DFT results

[r2SCAN] Ca2HfO4 (Pbam, orthorhombic): formation energy = -3.53 eV/atom
[HSE06+D3] CuGaGe2P4 (I-42m): formation energy = -0.21 eV/atom
[r2SCAN] Hf15Pb6C10 (P-3m1): formation energy = -0.82 eV/atom
[r²SCAN+rVV10] Mg7Hg6ReTe14 (R3, rhombohedral): formation energy = -0.45 eV/atom
[r2SCAN] YPt2B (P6222): formation energy = -1.10 eV/atom
[r²SCAN+rVV10] ThCu2P2 (P-3m1, trigonal): formation energy = -0.87 eV/atom
[r²SCAN+rVV10] ordered InSb0.25P0.75 (I-42m, tetragonal): formation energy = -0.29 eV/atom
[r2SCAN] V4Ni2Pt3 (Immm, orthorhombic): formation energy = -0.47 eV/atom
[r²SCAN+U] K2MnAs2O7 (P-42_1m, tetragonal): formation energy = -1.86 eV/atom
[r2SCAN] Y7Ga16Pb (P6/mmm, hexagonal): formation energy = -0.64 eV/atom
[r2SCAN] ScHfC2 (R-3m): formation energy = -0.72 eV/atom
[PBEsol] TiTaN3 (Cmcm, orthorhombic): formation energy = -1.30 eV/atom
[r2SCAN] BaTi6O12 (R-3, rhombohedral): formation energy = -3.30 eV/atom
[r2SCAN] Sr3IrAsH5 (P-6, hexagonal): formation energy = -0.74 eV/atom
[r2SCAN] La2WN4 (Aea2, orthorhombic): formation energy = -1.36 eV/atom
[r2SCAN] PaPdGa5 (P4/mmm, tetragonal): formation energy = -0.48 eV/atom
[r²SCAN+U] ThPa3NbV4Si3O28 (P1, triclinic): formation energy = -3.10 eV/atom
[r²SCAN+rVV10] NaLi2Mg6Ga3Te12 (P1): formation energy = -0.80 eV/atom
[r2SCAN] Mn7Al2Bi6 (C2/m, monoclinic): formation energy = 0.01 eV/atom
[r2SCAN] Fe3Ni2Al5 (R-3m): formation energy = -0.39 eV/atom
[r²SCAN+rVV10] As2O3 (P2_1, monoclinic): formation energy = -1.29 eV/atom; vs measured: As2O3 (monoclinic, P21/c): formation enthalpy = -664 kJ/mol (298.15 K)
[r²SCAN+rVV10] ordered MgTe0.5Se0.5 (Pmmn, orthorhombic): formation energy = -1.20 eV/atom
[optB86b-vdW] Sb16IF47 (Cm, monoclinic), no spin: formation energy = -2.34 eV/atom
[HSE06] MgCd2BeS4 (Pc, monoclinic): formation energy = -1.05 eV/atom
[r2SCAN] CdGeAs2 (Pmc2_1, orthorhombic): formation energy = -0.11 eV/atom; vs measured: CdGeAs2 (I-42d): formation enthalpy = -64.8 kJ/mol, or -0.168 eV/atom
[r2SCAN] Nb10ZnAl4 (P4_2/mnm, tetragonal): formation energy = -0.32 eV/atom
[r²SCAN+U] CsRb3V4F12 (Im-3m, cubic): formation energy = -3.06 eV/atom
[r2SCAN] Li8Sr3Ca3Si4N12 (P2): formation energy = -1.10 eV/atom
[r²SCAN+U+rVV10] MnCr2O8 (P-3, trigonal): formation energy = -1.54 eV/atom
[r2SCAN] Nb2Mo2MnBeAlSi (P4/mbm, tetragonal): formation energy = -0.29 eV/atom
[r2SCAN] SrCaB10C4N4H6 (Cm, monoclinic): formation energy = -0.62 eV/atom
[r2SCAN] YGaC (Cmcm, orthorhombic): formation energy = -0.45 eV/atom